Q: What does rev-vdW-DF2 give for an ordered monolayer of the carboxylic acid C5H10O2 (R-COOH → RCOO* + H*, R = butyl, H* on a surface anion) on wurtzite ZnO, clean (10$\bar{1}$0) surface (3.98 molecules per square nanometre, with 2 in the computational cell) (remark: this kind of calculation missed its lab check; such changes were mostly too negative)?
A: The change in work function on coating (the step in the vacuum level, with no band bending) is -0.56 eV.

Q: What does ωB97X-D3(BJ) give for the first-order saddle point on the gas-phase protolysis pathway from RuHCl$_3$ + H$_2$ to RuH$_2$Cl$_2$ + HCl (along the singlet reaction coordinate)?
A: The magnitude of the imaginary frequency is 401 cm-1, the Ru-H distance (additional bond between the two reactants) is 1.65 Å, the Ru-H Mayer bond order (additional bond between the two reactants) is 0.52, the H-H distance (additional bond between the two reactants) is 0.99 Å, the H-H Mayer bond order (additional bond between the two reactants) is 0.39 and the total Hirshfeld charge on the first reactant's atoms is -0.09 e.